Simulation summary

crystal	system	method	remark	transition level above valence band of In0.5Ga0.5As (+1/0) [eV]
interstitial H near the Al$_2$O$_3$/In$_{0.5}$Ga$_{0.5}$As(110) interface	0.2 Å into the amorphous Al2O3 from interface 2, the lower (110) face of In0.5Ga0.5As against Al2O3, bonded to 1 As at charge +1, bonded to 1 Al + 1 Ga at charge -1	HISS	one site in one model; one charge is only metastable; the H stays a proton, with its electrons on the stack's own atoms; the same calculation in HSE06 missed its lab check	1.34